tetragonal Ti2Ir3(001) (I4/mmm), slab: large | r2SCAN | meta-GGA (r2SCAN) adsorption energy for *F: -0.11 eV
tetragonal Ru5Al8(110) (I4/mmm), slab: large | r2SCAN | meta-GGA (r2SCAN) adsorption energy for *F: -1.02 eV